DFT results

r2SCAN gives the (112) surface of CuAu-I ordered InGaAs2 in P-4m2 a surface energy of 0.61 J m-2.